Computed values

Formula & Space group & Case & Functional & Average electron effective mass [m₀] \\
\hline
Sr2TiN2Br2 & I4/mmm & at 10 GPa & r2SCAN & 0.67 \\
hexagonal Hf$_3$Si$_3$N$_8$ & P$\bar{6}$ & - & PBE & 0.42 \\
orthorhombic HfSn$_3$O$_8$ & Pmmm & at 3 GPa & r2SCAN & 0.23 \\
cubic perovskite caesium lead bromide & - & under biaxial strain of -0.75% in the (001) plane & PBEsol & 0.17 \\